Computed values

| Formula | Space group | Method | Result |
|---|---|---|---|
| AlGa3P2Sb2 | I212121 | PBE | V/N 25 Å³/atom |
| ordered Mg0.5Zn0.5O | P3m1 | r2SCAN | ε(0) 7 |